{"compound": "a single V adatom on 4H-SiC(0001), with one H on each top Si atom", "method": "rev-vdW-DF2", "remark": "the same calculation in r2SCAN+rVV10 missed its lab check on metal adatoms", "adsorption energy from the free atom (negative if bound) [eV]": -1.306}
{"compound": "single W adatom on Cu(100) with Ir in a quarter of its top layer", "method": "r2SCAN+rVV10", "remark": "this method missed its lab check on metal adatoms; a lower site may have been missed; the adatom is metastable, as it's lower once it enters or rearranges the surface; the adatom is partly embedded, or the surface buckles under it; the added element's arrangement is assumed", "adsorption energy from the free atom (negative if bound) [eV]": -5.394}
{"compound": "Sn_1 on Zn(0001)", "method": "r2SCAN+rVV10", "remark": "this method missed its lab check on metal adatoms", "adsorption energy from the free atom (negative if bound) [eV]": -2.590}
{"compound": "H_1 on Au(111)", "method": "PBEsol", "remark": "not checked against measurements", "adsorption energy from the free atom (negative if bound) [eV]": -2.315}
{"compound": "isolated titanium adatom on the (111) surface of iridium subjected to 1.5% tensile biaxial strain", "method": "RPBE", "remark": "the same calculation in r2SCAN+rVV10 missed its lab check on metal adatoms", "adsorption energy from the free atom (negative if bound) [eV]": -6.249}
{"compound": "a single Al adatom on Nb(110)", "method": "RPBE", "remark": "the same calculation in r2SCAN+rVV10 missed its lab check on metal adatoms", "adsorption energy from the free atom (negative if bound) [eV]": -3.073}
{"compound": "a single Au adatom on graphene under 1.5% of biaxial tension", "method": "r2SCAN+rVV10", "remark": "this method missed its lab check on metal adatoms", "adsorption energy from the free atom (negative if bound) [eV]": -0.528}
{"compound": "a single Ru adatom on bare rutile TiO2(110)", "method": "rev-vdW-DF2", "remark": "the same calculation in r2SCAN+rVV10 missed its lab check on metal adatoms; the adatom is metastable, as it's lower once it enters or rearranges the surface; depends on the slab's thickness", "adsorption energy from the free atom (negative if bound) [eV]": -3.085}
{"compound": "a single Si adatom on α-quartz SiO2(0001) with 9.7 geminal silanols per nm²", "method": "HSE06+D3(BJ)//r2SCAN+rVV10", "remark": "not checked against measurements; the adatom is only metastable, as it can react with the surface", "adsorption energy from the free atom (negative if bound) [eV]": -0.916}
{"compound": "isolated Cu adatom on 2 ML of pseudomorphic Cu on Mo(110)", "method": "RPBE", "remark": "the same calculation in r2SCAN+rVV10 missed its lab check on metal adatoms; the adatom is partly embedded, or the surface buckles under it; the added element's arrangement is assumed", "adsorption energy from the free atom (negative if bound) [eV]": -2.486}
{"compound": "Zr_1 on Ta(110)", "method": "RPBE", "remark": "the same calculation in r2SCAN+rVV10 missed its lab check on metal adatoms", "adsorption energy from the free atom (negative if bound) [eV]": -5.358}
{"compound": "Na_1 on Ag(111)", "method": "r2SCAN+rVV10", "remark": "this method missed its lab check on metal adatoms", "adsorption energy from the free atom (negative if bound) [eV]": -1.958}
{"compound": "individual C atom on an uncovered RuAl(110) substrate", "method": "r2SCAN+rVV10", "remark": "not checked against measurements; the program warned about an electronic state; the slab's magnetism may be an artefact", "adsorption energy from the free atom (negative if bound) [eV]": -7.532}
{"compound": "single Ru adatom on a MoTe2 monolayer", "method": "PBEsol", "remark": "the same calculation in r2SCAN+rVV10 missed its lab check on metal adatoms; the adatom is metastable, as it's lower once it enters or rearranges the surface", "adsorption energy from the free atom (negative if bound) [eV]": -3.571}
{"compound": "a single Ag adatom on Co(0001) under 3% of biaxial tension", "method": "r2SCAN+rVV10", "remark": "this method missed its lab check on metal adatoms", "adsorption energy from the free atom (negative if bound) [eV]": -2.788}
{"compound": "single Ta adatom on a MoSe2 monolayer", "method": "rev-vdW-DF2", "remark": "the same calculation in r2SCAN+rVV10 missed its lab check on metal adatoms; a closer site of lower spin may have been missed; the adatom is metastable, as it's lower once it enters or rearranges the surface", "adsorption energy from the free atom (negative if bound) [eV]": -2.333}
{"compound": "isolated tin adatom supported on monolayer hexagonal BN", "method": "PBEsol", "remark": "the same calculation in r2SCAN+rVV10 missed its lab check on metal adatoms", "adsorption energy from the free atom (negative if bound) [eV]": -0.490}
{"compound": "adsorbed Ga monomer on Si(100)-(2×1) with one Cl at each end of every surface dimer", "method": "HSE06+D3(BJ)//r2SCAN+rVV10", "remark": "the same calculation in r2SCAN+rVV10 missed its lab check on metal adatoms; D3's coefficients switch near this geometry; may depend on the cell and k-mesh", "adsorption energy from the free atom (negative if bound) [eV]": -1.831}
{"compound": "single F adatom on a bare wurtzite ZnO (10-10) slab", "method": "r2SCAN+rVV10", "remark": "not checked against measurements; may depend on the cell and k-mesh", "adsorption energy from the free atom (negative if bound) [eV]": -2.857}
{"compound": "a single C adatom on bare cubic TaN(100), distorted", "method": "RPBE", "remark": "not checked against measurements; the adatom is metastable, as it's lower once it enters or rearranges the surface; a soft, vacancy-free slab, unlike the real crystal", "adsorption energy from the free atom (negative if bound) [eV]": -6.931}
{"compound": "Sb_1 on W(100)", "method": "RPBE", "remark": "not checked against measurements", "adsorption energy from the free atom (negative if bound) [eV]": -4.707}
{"compound": "V monomer on Ti(0001)", "method": "PBEsol", "remark": "the same calculation in r2SCAN+rVV10 missed its lab check on metal adatoms; the program warned about an electronic state", "adsorption energy from the free atom (negative if bound) [eV]": -4.730}
{"compound": "isolated gold adatom on the (111) surface of rhodium subjected to 1.5% tensile biaxial strain", "method": "r2SCAN+rVV10", "remark": "this method missed its lab check on metal adatoms; the slab's magnetism may be an artefact", "adsorption energy from the free atom (negative if bound) [eV]": -3.495}
{"compound": "single Cu adatom on Al(111) with Zn in a quarter of its top layer", "method": "r2SCAN+rVV10", "remark": "this method missed its lab check on metal adatoms; the added element's arrangement is assumed", "adsorption energy from the free atom (negative if bound) [eV]": -3.102}